First-principles data

| Crystal | Symmetry | System | Functional | Result |
|---|---|---|---|---|
| Cs2CoSiO4 | Cmc21 | B substituting for Si, 1 in 4 | r2SCAN+rVV10 | total spin moment per cell 13 Bohr magnetons; largest single-site spin moment (m_max) 2.740 Bohr magnetons |
| Sc4WRu5 | P4/mmm, no. 123 | - | r²SCAN | cell parameter a 3.156 Å; c-axis length 16.05 Å |